Computed values

When an O vacancy with one H 3.2 Å away (charge 0; as H on metal; the missing O was bonded to 3 In and 1 Ga; the metals nearest to the vacant site are In at 1.9 Å, Zn at 2.1 Å, In at 2.3 Å, Ga at 3.0 Å and Ga at 3.5 Å) in a-InGaZnO$_4$ (low density, 5.53 g/cc) is calculated with HSE06 on r²SCAN geometries (remark: not checked against measurements; a learned potential made the glass; this form is never the stable one in HSE06), the standard deviation of the full EPR spectrum due to In, Ga and H hyperfine splittings is 435.0 mT, the overall ESR hyperfine broadening from In, Ga and H nuclei (standard deviation σ, single dominant nucleus excluded) is 59.5 mT and the participation ratio (PR) of the spin density as a fraction of a roughly 170-atom cell is 0.037.